Calculated properties

* ZrOSe (P2_13, cubic), n-type carriers: r2SCAN + spin-orbit coupling Seebeck coefficient at 300 K and a carrier concentration of 1e+18 cm⁻³ -638 μV/K, Seebeck coefficient at 300 K and a carrier concentration of 1e+19 cm⁻³ -440 μV/K, Seebeck coefficient at 300 K and a carrier concentration of 1e+20 cm⁻³ -249 μV/K, Seebeck coefficient at 300 K and a carrier concentration of 1e+21 cm⁻³ -97 μV/K
* potassium tetrahydrogallate (KGaH4) (Pnma, orthorhombic), holes: r2SCAN + spin-orbit coupling Seebeck coefficient at 300 K and a carrier concentration of 1e+18 cm⁻³ 678 μV/K, Seebeck coefficient at 300 K and a carrier concentration of 1e+19 cm⁻³ 480 μV/K, Seebeck coefficient at 300 K and a carrier concentration of 1e+20 cm⁻³ 286 μV/K, Seebeck coefficient at 300 K and a carrier concentration of 1e+21 cm⁻³ 119 μV/K
* Sc11Nb3O24 (P1, triclinic), n-type carriers: HSE06 + spin-orbit coupling (remark: The electrons are so heavy that they may hop rather than move in bands, which the calculation assumes) Seebeck coefficient at 300 K and a carrier concentration of 1e+18 cm⁻³ -704 μV/K, Seebeck coefficient at 300 K and a carrier concentration of 1e+19 cm⁻³ -506 μV/K, Seebeck coefficient at 300 K and a carrier concentration of 1e+20 cm⁻³ -309 μV/K, Seebeck coefficient at 300 K and a carrier concentration of 1e+21 cm⁻³ -117 μV/K
* LiUO2(AsO4)·4H2O (P4/n, tetragonal), holes: HSE06 + spin-orbit coupling (remark: The holes are so heavy that they may hop rather than move in bands, which the calculation assumes) Seebeck coefficient at 300 K and a carrier concentration of 1e+18 cm⁻³ 743 μV/K, Seebeck coefficient at 300 K and a carrier concentration of 1e+19 cm⁻³ 545 μV/K, Seebeck coefficient at 300 K and a carrier concentration of 1e+20 cm⁻³ 346 μV/K, Seebeck coefficient at 300 K and a carrier concentration of 1e+21 cm⁻³ 141 μV/K
* Sr2SnS4 (Ama2, orthorhombic), n-type carriers: r2SCAN + spin-orbit coupling Seebeck coefficient at 300 K and a carrier concentration of 1e+18 cm⁻³ -411 μV/K, Seebeck coefficient at 300 K and a carrier concentration of 1e+19 cm⁻³ -221 μV/K, Seebeck coefficient at 300 K and a carrier concentration of 1e+20 cm⁻³ -75 μV/K, Seebeck coefficient at 300 K and a carrier concentration of 1e+21 cm⁻³ -42 μV/K
* barium tellurate (BaTeO4) (P2_1/c, monoclinic), holes: r2SCAN + spin-orbit coupling Seebeck coefficient at 300 K and a carrier concentration of 1e+18 cm⁻³ 631 μV/K, Seebeck coefficient at 300 K and a carrier concentration of 1e+19 cm⁻³ 434 μV/K, Seebeck coefficient at 300 K and a carrier concentration of 1e+20 cm⁻³ 249 μV/K, Seebeck coefficient at 300 K and a carrier concentration of 1e+21 cm⁻³ 125 μV/K
* rhombohedral Ba2BiSbO6, holes: HSE06 + spin-orbit coupling Seebeck coefficient at 300 K and a carrier concentration of 1e+18 cm⁻³ 615 μV/K, Seebeck coefficient at 300 K and a carrier concentration of 1e+19 cm⁻³ 417 μV/K, Seebeck coefficient at 300 K and a carrier concentration of 1e+20 cm⁻³ 227 μV/K, Seebeck coefficient at 300 K and a carrier concentration of 1e+21 cm⁻³ 67 μV/K
* gallium monotelluride (GaTe) (R3m, rhombohedral), holes: r2SCAN + spin-orbit coupling (remark: The undoped crystal's own electrons and holes change the coefficient by 10 μV/K or more up to 10¹⁸ per cm³ at 600 K and up to 10¹⁹ at 900 K, and the second set's often at heavier doping and lower temperature too. Those values hang on the gap, and on giving electrons and holes the same relaxation time. r2SCAN usually makes a gap too narrow. HSE06 gives these bands a gap of 0.87 eV) Seebeck coefficient at 300 K and a carrier concentration of 1e+18 cm⁻³ 350 μV/K, Seebeck coefficient at 300 K and a carrier concentration of 1e+19 cm⁻³ 169 μV/K, Seebeck coefficient at 300 K and a carrier concentration of 1e+20 cm⁻³ 55 μV/K
* MgCd2O3 (Cc, monoclinic), holes: r2SCAN + spin-orbit coupling (remark: The undoped crystal's own electrons and holes change the coefficient by 10 μV/K or more up to 10¹⁸ per cm³ at 900 K, and the second set's often at heavier doping and lower temperature too. Those values hang on the gap, and on giving electrons and holes the same relaxation time. r2SCAN usually makes a gap too narrow. HSE06 gives these bands a gap of 2.01 eV) Seebeck coefficient at 300 K and a carrier concentration of 1e+18 cm⁻³ 664 μV/K, Seebeck coefficient at 300 K and a carrier concentration of 1e+19 cm⁻³ 467 μV/K, Seebeck coefficient at 300 K and a carrier concentration of 1e+20 cm⁻³ 283 μV/K, Seebeck coefficient at 300 K and a carrier concentration of 1e+21 cm⁻³ 144 μV/K
* Bi2ScAlO6 (P2_1/c, monoclinic), holes: r2SCAN + spin-orbit coupling Seebeck coefficient at 300 K and a carrier concentration of 1e+18 cm⁻³ 600 μV/K, Seebeck coefficient at 300 K and a carrier concentration of 1e+19 cm⁻³ 403 μV/K, Seebeck coefficient at 300 K and a carrier concentration of 1e+20 cm⁻³ 212 μV/K, Seebeck coefficient at 300 K and a carrier concentration of 1e+21 cm⁻³ 72 μV/K
* δ-tungsten monocarbide, holes: r2SCAN + spin-orbit coupling (remark: The undoped crystal's own electrons and holes change the coefficient by 10 μV/K or more up to 10²¹ per cm³ at 300 K, up to 10²¹ at 600 K and up to 10²¹ at 900 K, and the second set's often at heavier doping and lower temperature too. Those values hang on the overlap, and on giving electrons and holes the same relaxation time. r2SCAN can close a real gap. HSE06 gives these bands no gap) Seebeck coefficient at 300 K and a carrier concentration of 1e+18 cm⁻³ 12 μV/K, Seebeck coefficient at 300 K and a carrier concentration of 1e+19 cm⁻³ 12 μV/K, Seebeck coefficient at 300 K and a carrier concentration of 1e+20 cm⁻³ 12 μV/K, Seebeck coefficient at 300 K and a carrier concentration of 1e+21 cm⁻³ 13 μV/K
* Ca3P6O6N8 (P-3, trigonal), holes: r2SCAN + spin-orbit coupling Seebeck coefficient at 300 K and a carrier concentration of 1e+18 cm⁻³ 613 μV/K, Seebeck coefficient at 300 K and a carrier concentration of 1e+19 cm⁻³ 415 μV/K, Seebeck coefficient at 300 K and a carrier concentration of 1e+20 cm⁻³ 220 μV/K, Seebeck coefficient at 300 K and a carrier concentration of 1e+21 cm⁻³ 53 μV/K
* ZnIn2SnAs4 (I-42m), holes: HSE06 + spin-orbit coupling Seebeck coefficient at 300 K and a carrier concentration of 1e+18 cm⁻³ 425 μV/K, Seebeck coefficient at 300 K and a carrier concentration of 1e+19 cm⁻³ 239 μV/K, Seebeck coefficient at 300 K and a carrier concentration of 1e+20 cm⁻³ 96 μV/K, Seebeck coefficient at 300 K and a carrier concentration of 1e+21 cm⁻³ 38 μV/K
* CdGa4As4S (R3m, rhombohedral), n-type carriers: r2SCAN + spin-orbit coupling Seebeck coefficient at 300 K and a carrier concentration of 1e+18 cm⁻³ -153 μV/K, Seebeck coefficient at 300 K and a carrier concentration of 1e+19 cm⁻³ -46 μV/K
* AgCd2InSe4 (I-42m, tetragonal), holes: HSE06 + spin-orbit coupling Seebeck coefficient at 300 K and a carrier concentration of 1e+18 cm⁻³ 466 μV/K, Seebeck coefficient at 300 K and a carrier concentration of 1e+19 cm⁻³ 280 μV/K, Seebeck coefficient at 300 K and a carrier concentration of 1e+20 cm⁻³ 133 μV/K, Seebeck coefficient at 300 K and a carrier concentration of 1e+21 cm⁻³ 48 μV/K
* SrCa2N2 (P-3m1, trigonal), n-type carriers: r2SCAN + spin-orbit coupling Seebeck coefficient at 300 K and a carrier concentration of 1e+18 cm⁻³ -405 μV/K, Seebeck coefficient at 300 K and a carrier concentration of 1e+19 cm⁻³ -242 μV/K, Seebeck coefficient at 300 K and a carrier concentration of 1e+20 cm⁻³ -166 μV/K, Seebeck coefficient at 300 K and a carrier concentration of 1e+21 cm⁻³ -88 μV/K